Simulation summary

HSEsol gives orthorhombic Ba₃Al₂As₄ (Pnma) an electronic contribution to the dielectric constant of 8.44, a min ω_opt(Γ) of 42 1/cm and a highest Γ-point phonon frequency including LO–TO splitting of 382 1/cm. HSE06+D3 gives yellow-phase RbSnI₃ (Pnma) a calculated min. direct gap of 2.62 eV, a density ρ of 4.90 g/cm^3 and an energy relative to competing phases of -11 meV atom⁻¹. r2SCAN gives orthorhombic InS (Pnnm) a Debye sound velocity of 2.09 km/s, a fastest elastic wave speed in any crystal direction of 4.78 km/s, a min. single-crystal sound speed (all directions) of 1.23 km/s, a polycrystalline specific acoustic impedance ρv_L of 16.2 MRayl and an amorphous limit of the lattice thermal conductivity at 300 K from the Cahill model of 0.46 W m-1 K-1. r2SCAN predicts that a (311)-oriented cubic TiFeCoAl surface (F-43m) (no spin) (remark: may be polar) has a γ_surf of 3.39 J/m². r2SCAN+rVV10 predicts that cubic NaCd₃ (Fm-3m) has a compression modulus of 42 GPa. Boltzmann equation in r2SCAN predicts that monoclinic Mn₃PdS₆ (C2/m) (temperature: 300) has a mean fractional phonon linewidth ⟨Γ/ω⟩ at T = 300 K from r²SCAN of 5.1 % and a wave-like tunneling fraction of the lattice thermal conductivity at 300 K calculated with r2SCAN of 14.21 %. r2SCAN gives a (114)-oriented tetragonal Pd₄Cu₃Al₂ surface (I4/mmm) a work function of 4.62 eV. rev-vdW-DF2 gives D023 HfAl₃ (I4/mmm) a net magnetic moment μ of 0.00 μ_B/atom. r2SCAN predicts that Y8ZrN6 (R-3) has a room-temperature resistivity of 37.6 μΩ-cm. HSE06 predicts that LaTaN3 (P21/c) has a calculated band gap of 1.43 eV. r2SCAN+rVV10 gives a (101)-oriented orthorhombic Dy₂TeSe₂ surface (Pnma) a γ_surf of 0.66 J/m². r2SCAN gives tetragonal Fe₅Ge₂B (I4/mcm) a principal plasma energy ratio ħω_p,mid/ħω_p,max of 0.89, a solar absorptance of a flat surface of 40 %, a light transmittance τ_v of a layer of thickness 10 nm under daylight illumination of 24 %, a quasi-static Q_LSPR (−ε_1/ε_2) at 633 nm of 0.18, an optical reflectivity at a wavelength of 633 nm of 59 % and a reflectance contrast between polarisations at 633 nm of 1 points.